Calculated properties

crystal; system; theory; remark; result
bare (100) face of W; one impact of a neutral 8 eV He atom, normal impact, in-plane distance from the aim point 1.63 Å for outermost-layer W and 1.06 Å for W at depth 1.5 Å, sample at 0 K, depths referenced to the topmost host atom, negative outward; r2SCAN molecular dynamics; one trajectory, not a mean; "distance from the projectile to the nearest atom at 0.7 fs 3.52 Å; distance from the projectile to the nearest atom at 4 fs 2.96 Å; distance from the projectile to the nearest atom at 7.4 fs 2.45 Å; distance from the projectile to the nearest atom at 10.8 fs 2.01 Å; distance from the projectile to the nearest atom at 14.6 fs 1.72 Å; distance from the projectile to the nearest atom at 19 fs 1.72 Å"
clean Si(100) surface with the p(2×2) buckled-dimer reconstruction; one impact of a neutral 5 eV H atom, normal incidence, aimed 0.1 Å from the topmost Si atom, impact parameters 0.10 Å to top-layer Si and 1.82 Å to Si lying 1.4 Å below the top, slab temperature 0 K, depth measured from the topmost host atom (negative above it); r2SCAN molecular dynamics; one trajectory, not a mean; "distance from the projectile to the nearest atom at 10.5 fs 2.02 Å; distance from the projectile to the nearest atom at 12.5 fs 2.69 Å; distance from the projectile to the nearest atom at 14.7 fs 3.38 Å"